DFT results

Within rev-vdW-DF2, the band of the Si-Sn stretch of SnH3 bonded to Si (mixed with the motion of the slab's own bonds; one mode per cell) at the reacting site after the step SnH4(g) → SnH3* + H* (at the two atoms of one dimer (bare Si and bare Si)) on bare Si(001) slab with the (2×1) reconstruction (supercell cross-section 2.4 nm²) (remark: the product may have lower forms) is found to have a mean internuclear distance r of the bonds taking part in the stretch of 2.587 Å.
The band of the O-H stretch of hydrogen-bonded OH bonded to Si (the higher in wavenumber of 2 such; one mode per cell) at the reacting site after the step O-H* + SiH3(NiPr2) → O-SiH3* + HNiPr2 on a-SiO2 with 4.1 surface OH sites per nm² (supercell cross-section 1.5 nm²) was studied in rev-vdW-DF2 (remark: one small patch, and a learned potential made the glass; the product may have lower forms), where its mean internuclear distance r of the bonds taking part in the stretch equals 0.986 Å.